First-principles data

GeMgN₂ in P3m1 (ε_biax = +3% in the (0001) plane) was studied in PET-OMAD-S (machine-learned potential) (remark: without LO-TO splitting), where its ω_max(Γ) equals 782 1/cm. In₄MgO₈Zn in F4̄3m was studied in DFT (PBE), where its average electron effective mass equals 0.20 m0. Within DFT-LDA, Na₂OS in P31m is found to have an average electron effective mass of 0.46 m0. Within r²SCAN+D3(BJ), TeZn in F4̄3m (+2% biaxial strain in (001), no Poisson relaxation) is found to have a strain energy per atom of 7.708 meV atom⁻¹ and a mean biaxial stress (tension positive) of 2.074 GPa. Within DFT (PBEsol), a sheet of BiSbSe₃ (isotropic in-plane strain of +4%) is found to have a strain energy per atom of 22.84 meV atom⁻¹ and a mean in-plane stress (σ_xx + σ_yy)/2 (negative in compression) of 3.083 N/m. MoCu5 in R-3c (-1.5% biaxial strain in the (0001) plane) was studied in PET-MAD-S 1.6 (machine-learned potential), where its strain energy per atom equals 6.431 meV atom⁻¹ and its mean biaxial stress (tension positive) equals -5.747 GPa. Ge3Si in P-4m2 (-1% uniaxial strain along [001]) was studied in PET-OMat-S (machine-learned potential) (remark: without LO-TO splitting), where its ω_max(Γ) equals 385 1/cm. Ga₂InO₆Sc in R3 (uniaxial [11̄00] strain of -1%) was studied in SevenNet-0 (machine-learned potential), where its strain energy per atom equals 0.678 meV atom⁻¹ and its uniaxial normal stress (compression negative) equals -1.925 GPa. Hf₃O₈Ti in Cmmm was studied in DFT (PBE), where its calculated E_gap equals 1.68 eV. Experimentally, unstrained MnTe (NiAs type, P63/mmc) has a = 4.12, c = 6.7 Å (composition may deviate from nominal). Experimentally, unstrained MnTe (hexagonal, P63/mmc) has a density of 6 g/cm³ (298 K). MnTe in P6₃/mmc (ε_biax = +0.5% in the (112̄0) plane) was studied in DFT (PBEsol), where its unit-cell edge length a equals 3.983 angstrom, its c lattice constant equals 6.220 angstrom, its density equals 7.123 g cm⁻³, its average nearest-neighbour interatomic distance equals 2.770 angstrom, its shortest Mn–X distance (X in the first shell) equals 2.770 angstrom and its maximum first-shell Mn–neighbour separation r_max equals 3.110 angstrom. Within DFT (PBEsol), B4 MgSe (+3.6% [0001]/[112̄0] shear strain) is found to have an ε_s of 7.3. Hf₂N₅NbZr₂ in I4/mmm was studied in PET-OMAD-S (machine-learned potential), where its volume equals 11.4 Å³ per atom. HfSi₈TaTi₂ in Pm was studied in DFT (r2SCAN), where its ΔE_f equals -0.47 eV per atom. Cu₂FeSe₄Sn in I4̄2m (ε_biax = +0.5% in the (001) plane) was studied in DFT (PBEsol), where its near-Fermi-level density of states (DOS, window half-width ≈ 0.4 eV) equals 0.412 states/eV per atom, its max. atomic spin moment m_s equals 2.913 μB, its strain energy per atom equals 0.249 meV atom⁻¹ and its mean biaxial stress (tension positive) equals 0.343 GPa. Within GLLB-SC, Ge₂SbScSe₅ in P3m1 (remark: doubtful) is found to have an average electron effective mass of 0.59 m0. Within EAM (force field), Mo6PtAl in P-4m2 is found to have a volume of 16.2 Å³ per atom. HgNa₂O₂ in I4/mmm (+1.2% [100]/[001] shear strain) was studied in GW (G0W0@PBEsol), where its calculated minimum direct band gap equals 3.628 eV. Within rev-vdW-DF2, MoTaTe₄ in P3̄m1 is found to have a near-Fermi-level density of states (DOS, window half-width ≈ 0.4 eV) of 0.436 states/eV per atom. C5SiN8 in R-3m was studied in PET-OMat-S (machine-learned potential), where its volume equals 6.9 Å³ per atom. Within DFT (PBE), Ba₃O₉SnTi₂ in Pmm2 is found to have an average electron effective mass of 1.54 m0. Measurements on unstrained BaO3Ti (tetragonal, P4mm) find a band gap of 3.2 eV. tetragonal BaO₃Ti in P4mm (-3% strain along [001], no Poisson relaxation) was studied in DFT (PBE), where its calculated E_gap equals 1.78 eV. Within rev-vdW-DF2, CrTe₄V in P2/m is found to have a net magnetic moment μ of 0.60 μB/atom. MgNSbSi in P3m1 (uniaxial [0001] strain of +1%) was studied in hybrid DFT (HSE06), where its calculated E_gap equals 0.75 eV. Within PET-OMat-S (machine-learned potential), Li₂NbSe₆V in P4/m is found to have a volume of 22.1 Å³ per atom.